Simulation summary

r2SCAN gives a neutral Sr vacancy in Sr2Au3Ga2 (Cmcm) a total magnetic moment change ΔM upon vacancy formation of 0.00 Bohr magnetons.
r²SCAN+rVV10 gives Sb17S27 (P1) (remark: the magnetic order is undecided) a highest magnetic moment on any atom of 0.15 Bohr magnetons, a magnetisation μ$_{0M}$ of 0.01 T and an absolute value of the spin polarization at E$_{F}$ of 10 %.